Q: What does r²SCAN+rVV10 give for a single Au adatom on monolayer MoS2 under 1.5% of biaxial tension?
A: The distance to the nearest S atom (at the easiest hop's saddle) is 2.59 Å, the height above the clean surface's outermost atom (at the easiest hop's saddle) is 1.99 Å, the Bader charge (at the easiest hop's saddle) is 0.03 e and the magnitude of its Hirshfeld spin moment (at the easiest hop's saddle) is 0.53 μB.

Task: estimate the HSE result for a complex of a F substitutional on O and a F substitutional on O in baddeleyite (ZrO₂) (charge +1, spin 1/2, on the O site with 3 Zr at a mean 2.09 Å and the O site with 3 Zr at a mean 2.09 Å, about C1 symmetry, nucleus: Zr with 7 O at 2.07 to 2.27 Å, 3.28 Å from the atom with the most spin) (remark: hardly checked against measurements for such a metal; much of the isotropic part may be the PAW potential's error; the isotropic part is numerically unsure by about 3 MHz; the orbital term is left out, and may be large; the isotropic part lacks core polarization).
Answer: isotropic ⁹¹Zr hyperfine coupling a 20.5 MHz

Task: estimate the TASK result for O vacancy near the amorphous Al₂O₃/amorphous SiO₂ interface (within non-crystalline Al₂O₃, 5.2 Å from interface no. 1) (remark: one site in one model; a metastable level in HSE06; the glass itself may hold the carrier; includes a wider rearrangement of the stack; the carrier is trapped on other atoms nearby; the same calculation in HSE06 missed its lab check).
Answer: transition level above valence band of amorphous Al2O3 (0/-1) 5.16 eV

Task: estimate the rev-vdW-DF2 + harmonic transition-state theory result for C penetration into NiSi(010) (Ni/Si termination) (axes b < a < c, 1.7 C atoms/nm², from its most stable site up to 2.15 Å deep to that 2.15 to 4.3 Å deep) (remark: not checked against measurements; a host atom moved far off its site; the saddle leads to a state with a displaced host atom).
Answer: log10 of the rate constant in s⁻¹ (200 °C) -4.8, log10 of the rate constant in s⁻¹ (300 °C) -1.7 and log10 of the rate constant in s⁻¹ (400 °C) 0.4

Q: What does binary-encounter-Bethe (BEB) theory on G0W0 levels//ωB97X-D3(BJ) give for gaseous PtS (name: platinum monosulfide) (remark: not checked against measurements)?
A: The total electron-impact ionization cross section at 70 eV is 11.3 Å², the total electron-impact ionization cross section at 100 eV is 10.8 Å², the total electron-impact ionization cross section at 200 eV is 8.45 Å², the total electron-impact ionization cross section at 500 eV is 4.93 Å² and the total electron-impact ionization cross section at 1000 eV is 2.98 Å².

Q: What does HSE06 on r²SCAN geometries give for a Zn atom (bonded to 5 O at 1.98 to 2.25 Å) in amorphous mixed oxide of indium, gallium and zinc in the atomic proportions 2:1:2 (pristine structure from quench run 6) (remark: such values missed their lab check; a learned potential made the glass)?
A: The quadrupole coupling C_Q of ⁶⁷Zn is 15.1 MHz.

Q: What does r²SCAN-D4/SMD//B3LYP-D4 give for the aqueous cleavage of the Si-O bond of Si(CH3)(OH)2-OSiH3 (a cluster model of a low-k organosilicate) by HF (4 further explicit waters, etchant at 1 mol/L, associative path) (remark: this method missed its lab check; the change with temperature is unreliable)?
A: The log10 of the Eyring rate per bond in s⁻¹ (80 °C, 1 mol/L of etchant) is 2.4.

Task: estimate the r²SCAN ΔSCF result for a Zn atom (with a share of the trapped electrons; neighbours O at 2.00, 2.06 and 2.16 Å; nearest metal Ga at 2.45 Å; 2.4 Å from the defect) at an O vacancy holding one H (charge -1; as H on metal; the missing O was bonded to 2 In and 2 Zn; nearest metals In at 2.2 Å, In at 2.3 Å, Zn at 2.4 Å, Ga at 2.9 Å and Zn at 3.0 Å) in amorphous mixed oxide of indium, gallium and zinc in the atomic proportions 2:1:3 (remark: not checked against measurements; a learned potential made the glass; it may ionize in a larger cell; metals trap two of the electrons, and in HSE06 such forms are almost never as stable as charge +1; without the cell's charged background, about 0.2 eV higher per unit of positive charge).
Answer: core-level Zn 2p binding-energy shift (relative to its element's mean in the defect-free film) 0.02 eV

Task: estimate the RPBE ΔSCF on r²SCAN+rVV10 geometries result for a C atom (in CO; bonded to O, and to 4 Cu of the surface) of the adsorbed product of the step CoCp(CO)2 → Co(C5H5)(CO)* + CO* on bare Cu(100) (coverage 0.99 per nm²) (remark: its lab check passed, but had no case like this; the product may have lower forms).
Answer: core-level C 1s binding energy (from the Fermi level, calibrated to one measured line) 285.43 eV

Q: What does RPBE at r²SCAN's lattice give for B on Ga's site next to Cu on Ga's site in zinc-blende GaAs (F-43m) (charge -2, Cs symmetry, local vibrational mode: the highest of 3)?
A: The harmonic wavenumber (64-site cell, one k-point) is 541 cm-1.

Q: What does GGA-PBEsol give for Mn_2/ZnO(10-10) (wurtzite, bare surface) (lowest-energy structure found, unreacted with the surface) (remark: the same calculation in r2SCAN+rVV10 missed its lab check)?
A: The binding energy per atom against free atoms (positive if bound) is 2.87 eV.

Q: What does ωB97X-D3(BJ) give for the gas-phase abstraction Rh(acac)3 + CH3 → Rh(CH3C(O)CHC(CH2)O)(acac)2 + CH4 (acac: acetylacetonate)?
A: The activation entropy at 298 K and 1 bar (from separated reactants, doublet path) is -134.3 J/(mol K) and the zero-point contribution to the activation enthalpy (from separated reactants, doublet path) is -1.7 kJ/mol.

Q: What does HSE give for a complex of Au on a lattice site and Sn on a lattice site in Si (charge 0, spin 1/2, about Cs symmetry, nucleus: Si with 4 Si at 2.35 to 2.37 Å, 2.36 Å from the atom with the most spin, mean of 2 alike) (remark: the isotropic part lacks core polarization)?
A: The isotropic ²⁹Si hyperfine coupling a is -13.4 MHz and the axial ²⁹Si hyperfine coupling b (A∥ = a + 2b) is -3.98 MHz.

Task: estimate the r²SCAN on r²SCAN+rVV10 geometries result for an O atom (in a molecule with no bond to the surface; bonded to H and C; donating an H bond to O) of intact adsorbed CF3COOH on (101)-oriented α-cristobalite SiO₂ with surface concentrations of 2.4 × 10¹⁴ OSi(CH3)3/cm² and 2.4 × 10¹⁴ OH/cm² (adsorbate coverage of 0.61 per nm²) (remark: one of several forms of this termination; at best metastable, as a reacted form is lower).
Answer: Bader charge of O (ground state) -1.25 e, Bader charge of O (with the core hole, counting its charge) -0.76 e and adsorbate's gain of Bader electrons with the core hole (which overstates the charge transfer) 0.11

Task: estimate the rev-vdW-DF2 result for CH₃CHI on the (111) surface of rhodium precovered with 9.9 fluorine atoms per nm² (lateral cell area: 1.01 nm²) (remark: this method missed its lab check on clean surfaces; an adsorbed state may be short-lived).
Answer: formation energy (against CH4(g), HI(g) and H2(g)) 0.15 eV

Q: What does HSE give for a Si dangling bond (backed by three Si, a centre of the Pb family) with added Br near the interface of Si₄O₅N₂/Si(001) (in the silicon, 0.9 Å away from interface 1) (remark: one site in one model; the site was built around H, so may be tight; a lower structure may be missing; not checked against measurements)?
A: The passivation reaction energy (negative if exothermic) exchanging atoms with Br2 molecules (Fermi level at mid-gap of Si) is 0.11 eV and the passivation reaction energy (negative if exothermic) from HBr, releasing 1/2 H2 (Fermi level at mid-gap of Si) is 0.66 eV.

Task: estimate the HSE result for a complex of a Ti substitutional on Al and the H interstitial in aluminum nitride (AlN) (net magnetization 1 μB (q = +1), 0 μB (q = 0), metastable geometry for q = 0) (remark: one charge is never the lowest (negative U); a lower electronic state was found).
Answer: transition level above valence band (+1/0) 4.88 eV and transition level below conduction band (+1/0) 0.72 eV

Q: What does ωB97M-V/SMD//B3LYP-D4 give for the second transition state in the aqueous cleavage of the W-O bond of WO2(OH)-OWO2OH (a cluster model of WO3) by H3PO4 (6 further explicit waters, etchant at 1 mol/L, a path on which the metal first binds the new group; at this point: W-O breaks) (remark: the vibrations don't confirm a saddle)?
A: The W-O Wiberg bond order (bond to the leaving group) is 0.05, the intrinsic atomic orbital charge on the central W is 2.08 e and the intrinsic atomic orbital charge on the leaving O is -0.74 e.

Task: estimate the rev-vdW-DF2 result for an ordered monolayer of the alkyne C8H6 (R-C≡CH → RCC* + ½ H2, R = phenyl) on bare Pt(111) (4.28 molecules per nm², 2 per cell) (remark: not checked against measurements).
Answer: reaction energy per molecule (from the uncoated surface and the gas, negative if favourable) -1.63 eV, reaction energy per area (from the uncoated surface and the gas, negative if favourable) -7.0 eV/nm² and work function of the uncoated surface 5.98 eV

Task: estimate the r²SCAN+rVV10 result for rock salt AlN with Be on 25% of the cation sites and Ge on 25% of the cation sites (stress-free, one quasi-random Al24Be12Ge12N48 cell).
Answer: effective coordination number of N 4.9 and mean bond length of N 1.944 Å

Q: What does RPBE on r²SCAN geometries give for a neutral vacancy on the Sc sublattice in cubic ScAl intermetallic (Pm-3m) (remark: not checked against measurements)?
A: The formation energy (against bulk Sc) is 1.04 eV.

Task: estimate the r²SCAN result for Si diffusion along the Σ9 (114)[1-10] symmetric tilt grain boundary in bcc W (remark: this method missed its lab check).
Answer: migration barrier of the pair of substitutional Si and a vacancy on W sites (along [1-10]) 2.04 eV, migration barrier of the pair of substitutional Si and a vacancy on W sites (along [22-1]) 3.25 eV and migration barrier of the Si interstitial or interstitialcy (along [1-10]) 1.56 eV

Q: What does PBEsol on HSE06 geometries give for a Re substitutional on Si in 4H-SiC (4H polytype, charge 0, spin 1/2, on the hexagonal site of Si, about Cs symmetry, nucleus: Re with 4 C at 2.00 to 2.01 Å, part of the defect and with the most spin) (remark: transition-metal guests' couplings missed their lab check; a mean over unlike nuclei or directions; the orbital term is left out, and may be large)?
A: The axial ¹⁸⁷Re hyperfine coupling b (A∥ = a + 2b) is 159 MHz.

Task: estimate the optB88-vdW//rev-vdW-DF2 result for CH3O adsorbed on Ru(0001) precovered with 1.9 chd per nm² (1.59 nm² cell, chd: 1,3-cyclohexadiene) (remark: the same calculation in rev-vdW-DF2 missed its lab check on clean surfaces).
Answer: formation energy (against CH4(g), H2O(g) and H2(g)) 0.41 eV